Calculated properties

[ωB97M-V//ωB97X-D3(BJ)] gas-phase dissociation GaMe2(vinyl)⁺ → GaMe2 + C2H3⁺ (remark: not checked against measurements): dissociation energy at 0 K = 3.42 eV
[HSE06] ZnTe, C-for-Te substitution (remark: spin-orbit coupling matters here, and is left out; may be too deep; a less sure level): transition level above valence band (0/-1) = 0.06 eV, transition level below conduction band (0/-1) = 2.27 eV
[r²SCAN] amorphous In-Ga-Zn oxide (In:Ga:Zn = 3:1:2), O atom (bonded to 1 In, 1 Ga and 2 Zn; 3.50 Å from the defect) at interstitial H (charge -1; as a hydroxyl; nearest metals Zn at 2.5 Å, Ga at 2.6 Å, Zn at 2.6 Å, Zn at 2.6 Å and In at 2.7 Å) (remark: such values missed their lab check; a learned potential made the glass; it may ionize in a larger cell; metals trap two of the electrons, and in HSE06 such forms are almost never as stable as charge +1; includes a lasting rearrangement of the glass): quadrupole coupling C_Q of ¹⁷O = -3.42 MHz, field-gradient asymmetry η = 0.33
[r²SCAN on HSE06 geometries] ordered Hf0.5Zr0.5O2 (Pc), Zr vacancy, polar orthorhombic phase, Hf and Zr in alternate (001) planes, charge -1, spin 1/2, about C1 symmetry, nucleus: O with 1 O at 1.32 Å, 1 Zr at 2.29 Å and 1 Hf at 2.38 Å, 1.32 Å from the atom with the most spin (remark: the state is in doubt): quadrupole coupling eQVzz/h of ¹⁷O = -14.3 MHz, net spin on the atom (in its Voronoi cell) = 0.338 electrons